| formula | symmetry | functional | remark | highest zone-center phonon frequency [cm-1] |
|---|---|---|---|---|
| CSi₃O₈ | P3m1 | MACE-MPA-0 (machine-learned potential) | without LO-TO splitting | 1331 |